Calculated properties

r2SCAN meta-GGA gives the (100) surface plane of TiWO4 in I-4m2 (slab thickness = 7.7 Å) (remark: doubtful) a density of states within about 0.2 eV of the Fermi energy of 0.119 states/eV per atom. DFT (PBE) gives the (001) surface plane of Co2Si-type Ni2Ge (slab thickness = 14.5 Å) a density of states within about 0.2 eV of the Fermi energy of 0.552 states/eV per atom. vdW-DF-C09 predicts that Zn2CuNi in Pmmm has a density of states within about 0.2 eV of the Fermi energy of 0.391 states/eV per atom and a Fermi-surface average of v_F of 6.738 10⁵ m/s. DFT (PBE) gives the (110) surface plane of Ru2NbTi in P4/mmm (slab thickness = 4.3 Å) (remark: doubtful) a density of states within about 0.2 eV of the Fermi energy of 0.844 states/eV per atom. PW91 predicts that a (100) film of Pt2GeSi (about 8 Å thick ({110} on the underlying tetragonal axes), with Ta for the outermost Ge) has a density of states within about 0.2 eV of the Fermi energy of 0.457 states/eV per atom. DFT (PBE) gives the (11-20) surface of IrCuAl3 in P3m1 (4.2 Å film) a density of states within about 0.2 eV of the Fermi energy of 0.635 states/eV per atom. DFT (PBEsol) gives the (0001) surface plane of Ru3W in P6_3/mmc (slab thickness = 6.5 Å) a density of states within about 0.2 eV of the Fermi energy of 1.089 states/eV per atom. r2SCAN meta-GGA predicts that the (11-20) surface of VSiC2 in P3m1 (6.3 Å film) has a density of states within about 0.2 eV of the Fermi energy of 0.381 states/eV per atom. PBE+D3(BJ) gives a (111)-oriented slab of Bi3Sr (thickness of about 12 Å, with substitution of the outermost Bi by Sn) (remark: doubtful) a density of states within about 0.2 eV of the Fermi energy of 0.534 states/eV per atom. DFT (PBE) predicts that the (110) surface plane of PtZrSi2 in Pmn2_1 (slab thickness = 10.0 Å) has a density of states within about 0.2 eV of the Fermi energy of 0.469 states/eV per atom. DFT (PBEsol) predicts that the (001) surface plane of NbTa2C3 in I4/mmm (slab thickness = 6.7 Å) has a density of states within about 0.2 eV of the Fermi energy of 0.364 states/eV per atom. DFT (PBE) predicts that TaW2Mo in Cmm2 has a density of states within about 0.2 eV of the Fermi energy of 0.388 states/eV per atom and a Fermi-surface average of v_F of 7.364 10⁵ m/s. DFT (PBE) gives a (001)-oriented slab of MoTi (slab thickness ca. 10 Å, Miller indices {211} in the underlying cubic lattice, Hf substitution at the outermost Ti positions) a density of states within about 0.2 eV of the Fermi energy of 1.180 states/eV per atom. DFT-LDA gives a nanosheet of MoSnS4 in Pmmn (layer count 1) a density of states within about 0.2 eV of the Fermi energy of 0.321 states/eV per atom. DFT (PBE) predicts that a sheet of PbSnSe2Te in R3m (1 layer) has a density of states within about 0.2 eV of the Fermi energy of 0.443 states/eV per atom. DFT (PBE) gives AuNi in R-3m a density of states within about 0.2 eV of the Fermi energy of 1.272 states/eV per atom, a Fermi-surface average of v_F of 2.913 10⁵ m/s, a degree of spin polarisation around E_F of -67.47 % and a maximum local spin moment of 0.468 μB. AM05 gives the (110) surface plane of tetrataenite (NiFe) (slab thickness = 3.5 Å) a density of states within about 0.2 eV of the Fermi energy of 0.995 states/eV per atom, a degree of spin polarisation around E_F of -64.32 % and a maximum local spin moment of 2.880 μB. DFT (PBEsol) gives TaP in P-6m2 a density of states within about 0.2 eV of the Fermi energy of 0.147 states/eV per atom. DFT (PBEsol) predicts that the (110) surface of TiRu2Al in P4/mmm (8.5 Å film) has a density of states within about 0.2 eV of the Fermi energy of 0.693 states/eV per atom. DFT (PBEsol) gives the (10-10) surface of MoAl5 in P6322 (8.5 Å film) a density of states within about 0.2 eV of the Fermi energy of 0.529 states/eV per atom. r2SCAN+rVV10 gives a nanosheet of CoFeO4 in P2/m (layer count 1) a density of states within about 0.2 eV of the Fermi energy of 0.260 states/eV per atom, a degree of spin polarisation around E_F of -98.75 % and a maximum local spin moment of 2.224 μB. DFT-LDA gives the (001) surface plane of SnAuCu in I4/mmm (slab thickness = 13.0 Å) a density of states within about 0.2 eV of the Fermi energy of 0.340 states/eV per atom. r2SCAN meta-GGA gives the (11-20) surface plane of ZrHf2CN in R3m (slab thickness = 4.9 Å) a density of states within about 0.2 eV of the Fermi energy of 0.818 states/eV per atom. DFT (PBE) gives the (0001) surface of corundum-type Ti2O3 in R-3c (9.3 Å film) a density of states within about 0.2 eV of the Fermi energy of 1.015 states/eV per atom.